- niobium iron antimonide half-Heusler: r2SCAN spin moment of Nb 0.00 μB, spin moment of Fe 0.00 μB
- cubic Laves phase Co2Nb: PBE0 spin moment of Nb 0.00 μB, spin moment of Co 1.97 μB
- lacunar spinel Nb4GaS8: HSE06 spin moment of Nb 0.00 μB
- C14 Mn2Nb: SCAN spin moment of Nb 0.02 μB, spin moment of Mn 2.83 μB